DFT-PBEsol predicts that Sc4P3Bi [Pm-3m] has an average volume per atom of 20.2 Å3/atom.
PBEsol+SOC gives NiPtCo4Fe4 [Amm2] a density of states N(E) averaged over approximately E_F ± 0.2 eV of 1.081 states/eV per atom, a highest spin moment of any atom of 2.627 Bohr magnetons and a maximum absolute site-resolved orbital moment m_orb of 0.078 Bohr magnetons.
SevenNet-l3i5+D3(BJ) (machine-learned potential) gives C20H12F2N4O4 [Cc] a lowest optical-branch frequency at the BZ center (negative for an imaginary mode) of 26.90 cm^-1.
DFT (LDA) predicts that GaHf3C [Pm-3m] has an average volume per atom of 16.7 Å3/atom.
DFT-r2SCAN gives In3AgAu2Y2Ca [Cm] a density of states N(E) averaged over approximately E_F ± 0.4 eV of 0.426 states/eV per atom and an energy difference ΔE with respect to the Amm2 ordered configuration of -3.657 meV/atom.
DFT-r2SCAN predicts that Zr5Ni2Rh [P-4m2] has a density of states N(E) averaged over approximately E_F ± 0.2 eV of 0.845 states/eV per atom.
DFT-HSE06 gives Mg2RuH6 [Fm-3m] (at 3 GPa) a CBM effective mass of 0.69 mₑ.
PET-OMAD-S (machine-learned potential) gives BiHf [P63/mmc] an arithmetic mean of the Voigt and Reuss shear moduli of 27.61 GPa, a modulus of elasticity (Hill average) of 74.96 GPa, a c11 of 98.39 GPa, a c12 of 78.19 GPa, a c13 of 80.72 GPa and a c33 of 120.0 GPa.
DFT-r2SCAN predicts that IrMnTiGe [F-43m] has a harmonic mean of the directional hole effective masses of 0.340 mₑ, an arithmetic mean of the Voigt and Reuss shear moduli of 118.0 GPa, a modulus of elasticity (Hill average) of 304.1 GPa, a c11 of 395.4 GPa and a c12 of 161.4 GPa.
DFT-PBEsol predicts that GaSc3 [P63/mmc] has a density of states N(E) averaged over approximately E_F ± 0.2 eV of 1.634 states/eV per atom.
DFT-PBEsol predicts that potassium silver trifluoride (KAgF3) [Pm-3m] has a formation energy from the elements of -1.86 eV/atom.
DFT-PBEsol predicts that Zn3GeO4 [P1] has an average volume per atom of 14.0 Å3/atom.
r2SCAN+D3(BJ) gives ZrHf4S8Te2 [C2/m] (at 1 GPa) an average volume per atom of 23.7 Å3/atom.
PET-OMat-S (machine-learned potential) predicts that AgScS2 [P3m1] has an arithmetic mean of the Voigt and Reuss shear moduli of 21.27 GPa, a modulus of elasticity (Hill average) of 57.81 GPa, a c11 of 102.5 GPa, a c12 of 45.04 GPa, a c13 of 53.10 GPa and a c33 of 108.2 GPa.
DFT-HSE06 predicts that KCsGe2As2 [P3m1] has a computed band gap E_g of 0.54 eV.
DFT-r2SCAN predicts that Cu3Sr2O5 [Cmmm] (+1.6% uniaxial strain along [100], other dimensions held) has a density of states N(E) averaged over approximately E_F ± 0.2 eV of 0.318 states/eV per atom, an energy relative to the unstrained structure of 2.711 meV/atom and a stress along the uniaxial loading direction (positive for tension) of 4.064 GPa.
PET-MAD-S 1.6+D3(BJ) (machine-learned potential) predicts that Kr [Fm-3m] has an average volume per atom of 47.1 Å3/atom.
DFT-r2SCAN predicts that MgWO4 [I41/a] (remark: doubtful) has a harmonic mean of the directional hole effective masses of 1.866 mₑ.
HSE06+D3(BJ) predicts that C14H18Ag2Cl4As2 [C2/m] (remark: doubtful: it includes the strain energy of another functional's geometry) has a formation energy from the elements of -0.05 eV/atom.
GLLB-SC gives KLiNb2S6 [R3] (+3% biaxial strain in the (10-10) plane) (remark: doubtful) a CBM effective mass of 1.34 mₑ.
DFT (LDA) predicts that Hg3S2Se [P63mc] has an average volume per atom of 26.0 Å3/atom.
GAM gives SnAg2Se2Te [Cmc21] an average volume per atom of 33.2 Å3/atom.
GW (G0W0 from r2SCAN) gives Hg2Cs2Te3 [C2/m] a computed lowest direct band-gap energy E_dir of 1.213 eV.
DFT-HSE06 predicts that GaCuMg4 [I422] has a density of states N(E) averaged over approximately E_F ± 0.2 eV of 0.321 states/eV per atom.
HSEsol predicts that CaSr2Se3 [Cmcm] (+1.12% shear strain between [001] and [010]) has a computed band gap E_g of 2.52 eV.
DFT-r2SCAN gives ScP [P-6m2] (+3% uniaxial strain along [11-20], other dimensions held) a density of states N(E) averaged over approximately E_F ± 0.2 eV of 0.124 states/eV per atom, an energy relative to the unstrained structure of 8.422 meV/atom and a stress along the uniaxial loading direction (positive for tension) of 4.624 GPa.
SevenNet-l3i5 (machine-learned potential) gives Bi2AcLi3 [P-3m1] an arithmetic mean of the Voigt and Reuss shear moduli of 12.73 GPa, a modulus of elasticity (Hill average) of 34.22 GPa, a c11 of 52.35 GPa, a c12 of 25.52 GPa, a c13 of 28.21 GPa and a c33 of 61.48 GPa.
G0W0+BSE gives silicon(IV) chloride (SiCl4) [I-43m] an E_b^exc of the direct-exciton ground state of 3.088 eV, an E_opt (first bright exciton) of 7.798 eV and a BSE refractive index at 589 nm of 1.510.
DFT-PBEsol predicts that CuInO [P21/m] (at 1.5 GPa) has a computed band gap E_g of 0.00 eV.
DFT-PBEsol predicts that CoZrLiSi [F-43m] has a harmonic mean of the directional hole effective masses of 1.238 mₑ, an arithmetic mean of the Voigt and Reuss shear moduli of 91.22 GPa, a modulus of elasticity (Hill average) of 228.1 GPa, a c11 of 259.2 GPa and a c12 of 98.77 GPa.
In experiments on Mn3Si (DO3, Fm-3m), the ordered moment is 0.19 μB (for Mn, A,C site). rev-vdW-DF2 gives trimanganese silicide (Mn3Si) [Pm-3n] a density of states N(E) averaged over approximately E_F ± 0.2 eV of 1.433 states/eV per atom, a near-E_F spin polarization of 31.46 % and a highest spin moment of any atom of 0.541 Bohr magnetons.
PET-OMat-S (machine-learned potential) predicts that MnSr3N3 [P63/m] (-1% biaxial strain in the (0001) plane) has an energy relative to the unstrained structure of 0.833 meV/atom and a mean biaxial stress (tension positive) of -0.750 GPa.